Computed values

Q: What does MACE-MPA-0+D3(BJ) (machine-learned potential) give for La2PbTiO6 in R-3?
A: The lowest optical phonon at the zone centre (negative if imaginary) is 67.50 cm⁻¹.

Task: estimate the SevenNet-l3i5 (machine-learned potential) result for ordered Ge₀.₂₅Si₀.₇₅ in P4̄m2, #115.
Answer: lowest optical phonon at the zone centre (negative if imaginary) 148.0 cm⁻¹